According to r²SCAN, GeTe [R3m] (polar rhombohedral structure, in tension along [10-11], other stresses relaxed) has an E_strain at tensile strain ε = 13.8% of 26.4 meV per atom, an E_strain at tensile strain ε = 15% of 29.9 meV per atom and an E_strain at tensile strain ε = 17.5% of 36.3 meV per atom.
At the r²SCAN level, an ordered alloy with Ru substituting for 1 of 16 W atoms in W (tungsten) [Im-3m, no. 229] (W15Ru cell in Pm-3m, no net charge, uniaxial-stress tension in [100], other stress components zero) shows an E_strain at tensile strain ε = 1% of 1.9 meV per atom, an E_strain at tensile strain ε = 2.5% of 11.8 meV per atom, an E_strain at tensile strain ε = 5% of 44.3 meV per atom, an E_strain at tensile strain ε = 7.5% of 92.5 meV per atom, an E_strain at tensile strain ε = 10% of 151.2 meV per atom and an E_strain at tensile strain ε = 12.5% of 214.6 meV per atom.
At the r²SCAN level, InP [P63mc] (wurtzite structure, in tension along [0001], other stresses relaxed) shows an E_strain at tensile strain ε = 1% of 0.9 meV per atom, an E_strain at tensile strain ε = 2.5% of 5.9 meV per atom, an E_strain at tensile strain ε = 5% of 23.1 meV per atom, an E_strain at tensile strain ε = 7.5% of 50.4 meV per atom, an E_strain at tensile strain ε = 10% of 86.5 meV per atom and an E_strain at tensile strain ε = 12.5% of 129.4 meV per atom.
At the r²SCAN level, cubic ZrN (zirconium mononitride) [Fm-3m, no. 225] (uniaxial strain ε_zz, z ⊥ (110), ε_xx = ε_yy = ε_xy = 0) (remark: past the first instability in r2SCAN) shows an E_strain at tensile strain ε = 36% of 1026.7 meV per atom.
At the r²SCAN level, hexagonal MoP (molybdenum phosphide) [P-6m2, no. 187] (WC-type phase, under pure shear stress on (0001) along [2-1-10]) shows an E_strain at shear strain γ = 1.4% of 1.5 meV per atom, an E_strain at shear strain γ = 3.5% of 9.6 meV per atom, an E_strain at shear strain γ = 7% of 37.9 meV per atom, an E_strain at shear strain γ = 10.5% of 83.2 meV per atom, an E_strain at shear strain γ = 14% of 143.0 meV per atom and an E_strain at shear strain γ = 17.5% of 214.4 meV per atom.
According to r²SCAN, tetragonal NbP (niobium phosphide) [I41md, no. 109] (NbAs-type phase, under pure shear stress on (001) along [110]) has an E_strain at shear strain γ = 21% of 218.2 meV per atom, an E_strain at shear strain γ = 24.5% of 279.1 meV per atom and an E_strain at shear strain γ = 28% of 336.7 meV per atom.
At the r²SCAN level, ZrB2 [P6/mmm] (AlB2-type structure, in tension along [0001], other stresses relaxed) shows an E_strain at tensile strain ε = 30% of 683.0 meV per atom, an E_strain at tensile strain ε = 32.5% of 765.6 meV per atom, an E_strain at tensile strain ε = 35% of 847.5 meV per atom and an E_strain at tensile strain ε = 37.5% of 928.0 meV per atom.
At the r²SCAN level, hexagonal Re (rhenium) [P63/mmc, no. 194] (tensile loading in the [10-10] direction, uniaxial stress state) (remark: in r2SCAN the structure is unstable, or nearly so, even before it's strained) shows an E_strain at tensile strain ε = 1% of 2.1 meV per atom, an E_strain at tensile strain ε = 2.5% of 12.9 meV per atom, an E_strain at tensile strain ε = 5% of 48.0 meV per atom, an E_strain at tensile strain ε = 7.5% of 99.2 meV per atom, an E_strain at tensile strain ε = 10% of 162.4 meV per atom and an E_strain at tensile strain ε = 12.5% of 236.4 meV per atom.
According to r²SCAN, cubic NbN (niobium mononitride) [Fm-3m, no. 225] (isotropic in-plane tensile strain, (111) orientation, out-of-plane lattice spacing optimized) (remark: in r2SCAN the structure is unstable, or nearly so, even before it's strained) has a strain energy at 0.8% biaxial strain of 1.3 meV per atom, a strain energy at 2% biaxial strain of 8.8 meV per atom, a strain energy at 4% biaxial strain of 38.3 meV per atom, a strain energy at 6% biaxial strain of 87.9 meV per atom, a strain energy at 8% biaxial strain of 154.5 meV per atom and a strain energy at 10% biaxial strain of 235.0 meV per atom.
According to r²SCAN, hexagonal TaN (tantalum mononitride) [P-6m2, no. 187] (WC prototype, [2-1-13] tensile loading, all other stresses zero) has an E_strain at tensile strain ε = 1% of 2.0 meV per atom, an E_strain at tensile strain ε = 2.5% of 12.0 meV per atom, an E_strain at tensile strain ε = 5% of 44.9 meV per atom, an E_strain at tensile strain ε = 7.5% of 94.2 meV per atom, an E_strain at tensile strain ε = 10% of 155.7 meV per atom and an E_strain at tensile strain ε = 12.5% of 225.5 meV per atom.
According to r²SCAN, TiSi2 [Cmcm] (C49 structure, axes a < c < b, in shear on (001) along [100], other stresses relaxed) (remark: past the first instability in r2SCAN) has an E_strain at shear strain γ = 17.5% of 165.3 meV per atom, an E_strain at shear strain γ = 21% of 221.3 meV per atom, an E_strain at shear strain γ = 24.5% of 277.1 meV per atom and an E_strain at shear strain γ = 28% of 331.0 meV per atom.
According to r²SCAN, tetragonal TiAl (titanium aluminide) [P4/mmm, no. 123] (CuAu-type (L1₀), relaxed shear in the (111)[1-10] slip system) (remark: run without spin, though a magnetic state lies lower at the highest stress) has an E_strain at shear strain γ = 1.4% of 0.6 meV per atom, an E_strain at shear strain γ = 3.5% of 3.7 meV per atom, an E_strain at shear strain γ = 7% of 13.9 meV per atom, an E_strain at shear strain γ = 10.5% of 30.4 meV per atom, an E_strain at shear strain γ = 14% of 52.8 meV per atom and an E_strain at shear strain γ = 17.5% of 79.9 meV per atom.
At the r²SCAN level, hexagonal CdS (cadmium(II) sulfide) [P63mc, no. 186] (wurtzite phase, under pure shear stress on the (0001) plane in the [2-1-10] direction) shows an E_strain at shear strain γ = 1.4% of 0.2 meV per atom, an E_strain at shear strain γ = 3.5% of 1.4 meV per atom, an E_strain at shear strain γ = 7% of 5.7 meV per atom, an E_strain at shear strain γ = 10.5% of 12.7 meV per atom, an E_strain at shear strain γ = 14% of 22.2 meV per atom and an E_strain at shear strain γ = 17.5% of 33.9 meV per atom.
According to r²SCAN, cubic VN (vanadium mononitride) [Fm-3m, no. 225] (tensile loading in the [110] direction, uniaxial stress state) (remark: in r2SCAN the structure is unstable, or nearly so, even before it's strained) has an E_strain at tensile strain ε = 1% of 1.1 meV per atom, an E_strain at tensile strain ε = 2.5% of 6.5 meV per atom, an E_strain at tensile strain ε = 5% of 23.8 meV per atom, an E_strain at tensile strain ε = 7.5% of 46.8 meV per atom, an E_strain at tensile strain ε = 10% of 72.3 meV per atom and an E_strain at tensile strain ε = 12.5% of 102.2 meV per atom.
At the r²SCAN level, an ordered alloy with Zr substituting for 1 of 8 Ti atoms in TiN (titanium mononitride) [Fm-3m, no. 225] (neutral Ti7ZrN8 cell of symmetry Fm-3m, in tension along [100], other stresses relaxed) shows an E_strain at tensile strain ε = 15% of 209.6 meV per atom, an E_strain at tensile strain ε = 17.5% of 257.0 meV per atom and an E_strain at tensile strain ε = 20% of 302.9 meV per atom.
At the r²SCAN level, an ordered alloy with Ru on 1 of 16 Cu sites in Cu [Fm-3m] (neutral Cu15Ru cell of symmetry Im-3m, in tension along [110], other stresses relaxed) (remark: run without spin, though a magnetic state lies lower at the highest stress) shows an E_strain at tensile strain ε = 1% of 0.5 meV per atom, an E_strain at tensile strain ε = 2.5% of 3.0 meV per atom, an E_strain at tensile strain ε = 5% of 10.3 meV per atom, an E_strain at tensile strain ε = 6.2% of 14.6 meV per atom, an E_strain at tensile strain ε = 6.8% of 16.7 meV per atom and an E_strain at tensile strain ε = 7.5% of 19.1 meV per atom.
According to r²SCAN, cubic SrF2 (strontium fluoride) [Fm-3m, no. 225] (fluorite structure, uniaxial tension along [100], all other stress components relaxed) (remark: past the first instability in r2SCAN) has an E_strain at tensile strain ε = 32.5% of 483.6 meV per atom, an E_strain at tensile strain ε = 35% of 554.8 meV per atom, an E_strain at tensile strain ε = 37.5% of 629.3 meV per atom, an E_strain at tensile strain ε = 40% of 706.7 meV per atom, an E_strain at tensile strain ε = 42.5% of 786.8 meV per atom and an E_strain at tensile strain ε = 45% of 869.0 meV per atom.
At the r²SCAN level, an ordered alloy with Al substituting for 1 of 8 Ga atoms in GaAs (gallium(III) arsenide) [F-43m, no. 216] (electrically neutral F-43m cell of Ga7AlAs8, shear loading along [11-2] on (111), fully relaxed apart from the imposed shear) shows an E_strain at shear strain γ = 42% of 289.2 meV per atom and an E_strain at shear strain γ = 45.5% of 321.1 meV per atom.
At the r²SCAN level, tetragonal NbAl3 (niobium trialuminide) [I4/mmm, no. 139] (D0₂₂, ideal shear in the (001)[010] system, relaxed (other stresses zero)) (remark: past the first instability in r2SCAN) shows an E_strain at shear strain γ = 24.5% of 282.4 meV per atom, an E_strain at shear strain γ = 28% of 349.6 meV per atom, an E_strain at shear strain γ = 31.5% of 418.2 meV per atom, an E_strain at shear strain γ = 35% of 485.2 meV per atom and an E_strain at shear strain γ = 38.5% of 549.6 meV per atom.
At the r²SCAN level, cubic Nb (niobium metal) [Im-3m, no. 229] (shear plane (112), shear direction [11-1], remaining stresses zero) (remark: the structure may change to another form before the highest stress) shows an E_strain at shear strain γ = 8.8% of 11.5 meV per atom, an E_strain at shear strain γ = 10.5% of 16.5 meV per atom, an E_strain at shear strain γ = 14% of 31.8 meV per atom, an E_strain at shear strain γ = 17.5% of 54.3 meV per atom, an E_strain at shear strain γ = 21% of 83.4 meV per atom and an E_strain at shear strain γ = 24.5% of 118.8 meV per atom.
According to r²SCAN+rVV10, P [Cmce] (black-phosphorus-type structure, axes a < c < b, in tension along [100], other stresses relaxed) (remark: past the first instability in r2SCAN+rVV10) has an E_strain at tensile strain ε = 22.5% of 274.5 meV per atom, an E_strain at tensile strain ε = 25% of 322.3 meV per atom, an E_strain at tensile strain ε = 27.5% of 369.5 meV per atom and an E_strain at tensile strain ε = 30% of 415.0 meV per atom.
According to r²SCAN, cubic Pd (palladium) [Fm-3m, no. 225] (tensile loading in the [111] direction, uniaxial stress state) (remark: a lower, probably false magnetic state was set aside; past the first instability in r2SCAN) has an E_strain at tensile strain ε = 22.5% of 280.3 meV per atom, an E_strain at tensile strain ε = 25% of 328.9 meV per atom, an E_strain at tensile strain ε = 27.5% of 377.9 meV per atom, an E_strain at tensile strain ε = 30% of 426.9 meV per atom, an E_strain at tensile strain ε = 32.5% of 475.3 meV per atom and an E_strain at tensile strain ε = 35% of 523.0 meV per atom.
According to r²SCAN, orthorhombic ZrO2 (zirconium oxide) [Pca21, no. 29] (polar orthorhombic cell, lattice parameters b < c < a, shear along [010] on (001), other stresses fully relaxed) has an E_strain at shear strain γ = 1.4% of 0.6 meV per atom, an E_strain at shear strain γ = 3.5% of 3.7 meV per atom, an E_strain at shear strain γ = 5.2% of 8.4 meV per atom, an E_strain at shear strain γ = 6.1% of 11.3 meV per atom, an E_strain at shear strain γ = 7% of 14.7 meV per atom and an E_strain at shear strain γ = 8.8% of 22.6 meV per atom.
According to r²SCAN, cubic NaCl (table salt) [Fm-3m, no. 225] (shear plane (110), shear direction [1-10], remaining stresses zero) has an E_strain at shear strain γ = 1.4% of 0.3 meV per atom, an E_strain at shear strain γ = 3.5% of 2.0 meV per atom, an E_strain at shear strain γ = 7% of 8.0 meV per atom, an E_strain at shear strain γ = 10.5% of 17.2 meV per atom and an E_strain at shear strain γ = 14% of 29.0 meV per atom.